Formula; Space group; Case; Functional; Remark; Local spin population from Voronoi analysis [electrons]
silicon; -; Ti interstitial defect (Ti_i), charge +1, spin 3/2, about Td symmetry, nucleus: Si with 4 Si at 2.35 to 2.42 Å and 1 Ti at 2.77 Å, 2.77 Å from the atom with the most spin, mean of 6 alike; r2SCAN on HSE06 geometries; -; 0.116
4H-SiC; P63mc; B on C's site, 4H polytype, charge +1, spin 1, on the quasi-cubic site of C, about Cs symmetry, nucleus: Si with 3 C at 1.86 to 1.89 Å and 1 B at 2.01 Å, 2.01 Å from the atom with the most spin, mean of 2 alike; DD-PBE0 on HSE06 geometries; the ground state is unsure; 0.082